First-principles data

Task: estimate the r²SCAN+rVV10 result for orthorhombic ScYS3 (121) in Pnma, #62.
Answer: ionization energy 6.19 eV

Q: What does r²SCAN+rVV10 give for rhombohedral Th2CSe (10-14) in R-3m, #166?
A: The surface energy σ is 1.26 J m-2.

Task: estimate the DFT (r2SCAN) result for La2Pd3Ga5 in Ibam.
Answer: calculated energy gap 0.00 eV

Task: estimate the r²SCAN+rVV10 result for rhombohedral BiGeTe3 in R-3, #148.
Answer: bulk modulus B 24 GPa

Q: What does DFT (PBEsol) give for hexagonal PbIr in P63/mmc, #194?
A: The bulk modulus B is 147 GPa.

Task: estimate the DFT (r2SCAN) result for hexagonal SnRbP in P63mc, #186.
Answer: modulus of rigidity 20 GPa and E-modulus 49 GPa

Q: What does r²SCAN+rVV10 give for InGa2O4F in R-3m?
A: The mean atomic volume is 11.5 A^3/atom.

Q: What does DFT (r2SCAN) give for orthorhombic Zn2PtNb4 (111) in Cmmm, #65?
A: The work function Φ is 3.98 eV.

Task: estimate the DFT (r2SCAN) result for rhombohedral Pb2Ca7Ge7F48 in R3, #146.
Answer: ΔH_f -3.14 eV/atom

Task: estimate the DFT (PBEsol) result for Y3GeC in Pnma.
Answer: bulk modulus B 88 GPa

Q: What does DFT (r2SCAN) give for hexagonal PbIrHo in P-62m, #189?
A: The modulus of rigidity is 48 GPa and the E-modulus is 127 GPa.

Task: estimate the r²SCAN+rVV10 result for tetragonal Cd5Tl2Te8 (112) in I-4m2, #119.
Answer: ionization energy 5.23 eV

Q: What does r²SCAN+rVV10 give for trigonal Ra2As (01-12) in P-3m1, #164?
A: The surface energy σ is 0.33 J m-2.

Task: estimate the DFT (PBEsol) result for hexagonal W2Ta6TlSi8N20 in P-6m2, #187.
Answer: bulk modulus B 117 GPa

Q: What does DFT (r2SCAN) give for tetragonal AlGaCu2Te4 in I-4, #82?
A: The density ρ is 5.57 g/cm3, the energy relative to the most stable decomposition products is 1 meV atom⁻¹ and the cohesive energy (E_coh) is 3.30 eV/atom.

Q: What does the study of a defect (r²SCAN, against HSE06's band edges) give for Ca incorporated on the Y sublattice in trigonal yttrium oxyselenide in P-3m1, #164?
A: The energy of formation of the defect with the Fermi energy at the gap centre, in the growth limit that favours it is -0.24 eV.

Q: What does hybrid DFT (HSE06) give for monoclinic W3ZrSr2Ba2O6N6 in C2, #5?
A: The calculated energy gap is 1.64 eV.

Task: estimate the DFT (r2SCAN) result for tetragonal MnLuN in P4/nmm, #129.
Answer: magnetic moment per atom 0.00 μB/atom

Task: estimate the DFT (r2SCAN) result for rhombohedral ScMg2SbO6 (2-1-16) in R-3, #148.
Answer: surface energy σ 1.32 J m-2

Q: What does DFT (r2SCAN) give for orthorhombic SnPtK in Pnma, #62?
A: The magnetic moment per atom is 0.00 μB/atom.

Q: What does DFT (r2SCAN) give for rhombohedral Ta3GaAg3KO12 in R-3, #148?
A: The largest atom-resolved magnetic moment is 0.32 Bohr magnetons, the magnetic polarization J is 0.10 T, the Fermi-level spin polarization magnitude is 100 % and the E(lowest non-FM order) − E(FM) is 5 meV per magnetic atom.

Q: What does DFT (r2SCAN) give for trigonal Zr2SrCN2 in P-3m1, #164?
A: The ΔH_f is -1.36 eV/atom.

Q: What does DFT (r2SCAN) give for orthorhombic BeBaH2F2 (210) in Pnma, #62?
A: The surface energy σ is 0.42 J m-2.

Q: What does DFT (r2SCAN) give for cubic Y2Ba3Si3O12 in Ia-3d, #230?
A: The magnetic moment per atom is 0.00 μB/atom.

Task: estimate the r²SCAN+rVV10 result for orthorhombic ZnTlLiO3 (130) in C2221, #20 (remark: about 0.8 eV less on a face of like energy).
Answer: depth of the valence band maximum below the vacuum level in semilocal DFT 6.25 eV and semilocal EA 5.63 eV

Task: estimate the DFT (r2SCAN) result for monoclinic Rh3CsO6 (001) in Cm, #8.
Answer: surface energy σ 0.31 J m-2

Q: What does DFT (r2SCAN) give for hexagonal Al3RuLa2 (21-30) in P63/mmc, #194?
A: The surface energy σ is 1.25 J m-2.

Q: What does hybrid DFT (HSE06) give for monoclinic Ca8As2S5 in P21/c, #14?
A: The calculated direct band gap is 1.90 eV.

Task: estimate the DFT (r2SCAN) result for tetragonal Nb34Yb6C39 in I4/m, #87.
Answer: mean atomic volume 11.7 A^3/atom

Task: estimate the DFT (r2SCAN) result for cubic Ir2Ag2O7 (331) in Fd-3m, #227.
Answer: surface energy σ 1.34 J m-2

Q: What does r²SCAN+rVV10 give for LiMg2GaTe4 in I-4?
A: The modulus of rigidity is 14 GPa and the E-modulus is 37 GPa.

Task: estimate the DFT (PBEsol) result for triclinic PdIn7V7O32S in P1, #1.
Answer: mean atomic volume 13.4 A^3/atom